First-principles data

compound; space group; case; functional; specific surface energy [J/m²]
Mg3Zn8GaTe12; P1; (010) surface; r²SCAN; 0.4
gallium oxide Ga₂O₃; P6₃/mmc; (0001) facet; r²SCAN; 1.4
K-Mg-Sn compound K₂MgSn; P2₁/m; (102̄) facet; r²SCAN; 0.3
Ba2SrMg2Cu2P4; P-3m1; (10-13) surface; r²SCAN; 0.7